DFT results

We ran DFT (LDA) on a sheet of Mo2Te3S (+4.8% biaxial strain in its plane) (remark: without LO-TO splitting) and found that its highest zone-center phonon is 364 cm-1.

When rhombohedral Mn$_3$NiLi$_2$O$_8$ (R-3m) ((0001) in-plane biaxial strain of -1%) is calculated with DFT (PBE) (remark: not the ground state), the strain normal to the (0001) plane is 0.664 %.

We ran DFT (PBEsol) on monoclinic SnSi$_2$ (Cm) and found that its formation energy is 0.13 eV/atom.

We ran HSE06@PBE on Ge3SSeTe (P3m1) (-2.25% biaxial strain in the (11-20) plane, other dimensions held) (remark: doubtful: the k-points may have missed a band edge, or a crossing of bands) and found that its computed band gap is 0.51 eV.